CuAuNiSn2 (P3m1) / DFT (PBEsol) / N(E) within ~0.4 eV of EF 0.356 states/eV per atom
tetragonal TiTaSi (P4/mbm), 1 + 1 superlattice / rMS-RPBEl / N(E) within ~0.4 eV of EF 0.602 states/eV per atom